Within HSE06, the (110) surface plane of monoclinic lanthanum silver tin germanide (La3Ag4Sn2Ge2) (C2/m) (19.4 Å thick layer) (remark: doubtful: it includes the strain energy of another functional's geometry) is found to have a surface energy σ of 1.07 J/m^2.
Within rigid-ion Morse (force field), the (10-11) surface plane of ilmenite-type ZnSnO3 (4.4 Å thick layer) is found to have a surface energy σ of 2.43 J/m^2.
The (010) surface of InGa4P4As (Cm) (3.9 Å film) was studied in PBEsol, where its surface energy σ equals 0.63 J/m^2.
Within HSE06, the (110) surface plane of orthorhombic tantalum niobium silicide (TaNbSi) (Fmmm) (8.8 Å thick layer) (remark: doubtful: it includes the strain energy of another functional's geometry) is found to have a surface energy σ of 2.65 J/m^2.
Within SevenNet-0 (machine-learned potential), the (11-20) surface plane of rhombohedral Mg-Pt-Zn-Ga compound MgPt2Zn2Ga2 (R-3m) (4.3 Å thick layer) is found to have a surface energy σ of 0.85 J/m^2.
The (110) surface plane of monoclinic Sr-Zn-Sn compound Sr3Zn2Sn4 (C2/m) (8.7 Å thick layer) was studied in HSE06 (remark: doubtful: it includes the strain energy of another functional's geometry), where its surface energy σ equals 0.60 J/m^2.
The (100) surface plane of monoclinic lanthanum zirconium telluride (LaZrTe3) (C2/m) (12.6 Å thick layer) was studied in PBEsol, where its surface energy σ equals 0.37 J/m^2.
Within r2SCAN+SOC, the (101) surface plane of tetragonal Mg-La-Y compound Mg5La4Y (P4/mmm) (11.4 Å thick layer) (remark: doubtful: it includes the strain energy of another functional's geometry) is found to have a surface energy σ of 0.94 J/m^2.
Within PBEsol, the (100) surface plane of orthorhombic strontium gadolinium oxide (Sr2GdO4) (Pbam) (12.2 Å thick layer) is found to have a surface energy σ of 1.22 J/m^2.
The (110) surface plane of monoclinic Pd-Au-In compound Pd8AuIn2 (C2/m) (7.7 Å thick layer) was studied in SG4 (remark: doubtful: it includes the strain energy of another functional's geometry), where its surface energy σ equals 1.76 J/m^2.
Within PET-OMat-S (machine-learned potential), the (100) surface plane of tetragonal niobium selenide (NbSe4) (P4/mcc) (5.9 Å thick layer) is found to have a surface energy σ of 0.06 J/m^2.
Within HSE12, the (110) surface of Pd2AgSn (Fm-3m) (4.5 Å film) (remark: doubtful: it includes the strain energy of another functional's geometry) is found to have a surface energy σ of 0.93 J/m^2.
The (100) surface of Sr2ZnWO6 (I4/m) (11.1 Å film) was studied in HSE06, where its surface energy σ equals 1.04 J/m^2.
The (100) surface plane of tetragonal zirconium iron silicide (Zr2FeSi2) (P4/mbm) (12.3 Å thick layer) was studied in LDA (remark: doubtful: it includes the strain energy of another functional's geometry), where its surface energy σ equals 2.48 J/m^2.
Within PET-OMat-S (machine-learned potential), the (110) surface plane of tetragonal MoGeSi (P4/mmm) (9.2 Å thick layer) is found to have a surface energy σ of 1.66 J/m^2.
The (101) surface plane of tetragonal Ca-Au-Ag compound CaAu4Ag2 (I4/mmm) (4.3 Å thick layer) was studied in HSE06 (remark: doubtful: it includes the strain energy of another functional's geometry), where its surface energy σ equals 0.90 J/m^2.